[phonons alone in PBEsol, at 300 K] SnCuSc (F4̄3m): electronic mean free path ℓ at room temperature = 22.9 nm
[phonons alone in PBEsol, at 300 K] RbWO3 (Pm-3m): electronic mean free path ℓ at room temperature = 21.7 nm
[phonons alone in PBEsol, at 300 K] Bi₂Sc₃KTe₂ (R3̄m): electronic mean free path ℓ at room temperature = 13.5 nm
[phonons alone in PBEsol, at 300 K] AlGaMo₂B₂ (Amm2): electronic mean free path ℓ at room temperature = 11.3 nm
[phonons alone in PBEsol, at 300 K] ThAsTe (I4/mmm): electronic mean free path ℓ at room temperature = 6.2 nm
[phonons alone in PBEsol, at 300 K] Bi₂Nb₃ (I4/mmm): electronic mean free path ℓ at room temperature = 4.8 nm
[phonons alone in r²SCAN, at 300 K] LaRhC2 (Amm2): electronic mean free path ℓ at room temperature = 8.4 nm
[phonons alone in PBEsol, at 300 K] Mo₂N (P6₃/mmc): electronic mean free path ℓ at room temperature = 2.9 nm
[phonons alone in PBEsol, at 300 K] ZrHf (Pmma): electronic mean free path ℓ at room temperature = 4.2 nm
[phonons alone in PBEsol, at 300 K] NbTc2Ge (Fm-3m): electronic mean free path ℓ at room temperature = 7.2 nm
[phonons alone in PBEsol, at 300 K] Zr₄C₃N (Pm3̄m): electronic mean free path ℓ at room temperature = 10.7 nm
[phonons alone in PBEsol, at 300 K] BiRuZr (F4̄3m): electronic mean free path ℓ at room temperature = 2.0 nm
[phonons alone in PBEsol, at 300 K] AlPtTh (P6̄2m): electronic mean free path ℓ at room temperature = 8.5 nm
[phonons alone in PBEsol, at 300 K] IrLaP (I4₁md): electronic mean free path ℓ at room temperature = 1.9 nm
[phonons alone in PBEsol, at 300 K] GeP₃ (R3̄m): electronic mean free path ℓ at room temperature = 10.3 nm
[phonons alone in PBEsol, at 300 K] Sn₃Ir₂OsTh₃ (P6̄2m): electronic mean free path ℓ at room temperature = 5.6 nm